First-principles data

Formula & System & Theory & Remark & Result \\
\hline
SiOH* on Mo(321) & - & rev-vdW-DF2 & - & sum of net atomic Bader charges over the adsorbate -0.49 e; adsorption-induced work function shift Δφ for a surface area of 1.11 nm² per adsorbate -0.26 eV; ω_max of the adsorbate (harmonic) 3587 cm-1 \\
Rh(CH2CHCH2) adsorbed on O-precovered Rh(111) with 11.9 O atoms per nm² & cell cross-section 1.01 nm^2 & rev-vdW-DF2 & the layer rearranges into a higher form than its reference, and a lower one may exist & sum of net atomic Bader charges over the adsorbate 0.62 e; ΔΦ (after minus before adsorption) -1.29 eV; ω_max of the adsorbate (harmonic) 3116 cm-1 \\
Ru(Me-amd)(CO) adsorbed on Ru(0001) & Me-amd: N,N'-dimethylacetamidinate & rev-vdW-DF2 & - & sum of net atomic Bader charges over the adsorbate -0.53 e; adsorption-induced work function shift Δφ for a surface area of 1.02 nm² per adsorbate -1.28 eV; ω_max of the adsorbate (harmonic) 3097 cm-1 \\
AlCl3 adsorbed on fluorinated bixbyite Y2O3(111), with 3.1 bridging F per nm² & coverage 0.52 per nm², intact & r2SCAN+rVV10 & - & adsorbate charge state from Bader charge analysis (net charge, electron gain negative) -0.01 e; change in vacuum level on adsorption 0.60 eV \\
HfI4 adsorbed on bare RuO2(110) & coverage 0.85 per nm², intact & r2SCAN+rVV10 & the slab's magnetism is unchecked; the slab's magnetism is probably much exaggerated; at best metastable, as a reacted form is lower in r2SCAN+rVV10 & adsorbate charge state from Bader charge analysis (net charge, electron gain negative) 0.58 e; change in surface work function due to the adsorbate 0.94 eV; adsorbate spin magnetic moment from Hirshfeld partitioning (absolute value) 0.05 Bohr magnetons \\
N-(trimethylsilyl)dimethylamine on clean Co(0001) & associative (non-dissociative) adsorption at 1.19 nm⁻² & r2SCAN+rVV10 & - & adsorbate charge state from Bader charge analysis (net charge, electron gain negative) -0.02 e; change in surface work function due to the adsorbate -1.54 eV; adsorbate spin magnetic moment from Hirshfeld partitioning (absolute value) 0.09 Bohr magnetons \\
RuCp2 adsorbed on Al-terminated RuAl(100) precovered with 14.9 Al per nm² & 1.61 nm² cell & rev-vdW-DF2 & the layer is metastable & sum of net atomic Bader charges over the adsorbate -0.84 e; ΔΦ (after minus before adsorption) -0.58 eV; ω_max of the adsorbate (harmonic) 3159 cm-1 \\
IrF adsorbed on C-precovered Ir(111) with 3.9 C atoms per nm² & cell cross-section 1.03 nm^2 & rev-vdW-DF2 & the search may have missed a lower arrangement of the layer & sum of net atomic Bader charges over the adsorbate 0.05 e; ΔΦ (after minus before adsorption) 0.26 eV; ω_max of the adsorbate (harmonic) 617 cm-1 \\
B2 adsorbate on Al-terminated γ-TiAl (110) & - & rev-vdW-DF2 & - & sum of net atomic Bader charges over the adsorbate -3.16 e; adsorption-induced work function shift Δφ for a surface area of 1.37 nm² per adsorbate 0.07 eV; ω_max of the adsorbate (harmonic) 767 cm-1 \\
octafluorocyclobutane adsorbed on amorphous Al2O3 with 7.2 OH per nm² & coverage 0.90 per nm², intact & r2SCAN+rVV10 & one small patch, and a learned potential made the glass; the surface is metastable, as it has a lower form; a bond of the surface opens & adsorbate charge state from Bader charge analysis (net charge, electron gain negative) -0.05 e; change in vacuum level on adsorption 0.04 eV \\
NH/Mo3Si(110) (Si-terminated) & - & rev-vdW-DF2 & - & sum of net atomic Bader charges over the adsorbate -1.21 e; adsorption-induced work function shift Δφ for a surface area of 1.35 nm² per adsorbate -0.21 eV; ω_max of the adsorbate (harmonic) 3437 cm-1 \\
trimethyl(pyrrolidino)silane adsorbed on amorphous SiO2 with 4.1 F per nm² & associative (non-dissociative) adsorption at 0.69 nm⁻² & r2SCAN+rVV10 & one small patch, and a learned potential made the glass; the surface is metastable, as it has a lower form & adsorbate charge state from Bader charge analysis (net charge, electron gain negative) 0.04 e; change in vacuum level on adsorption -0.10 eV \\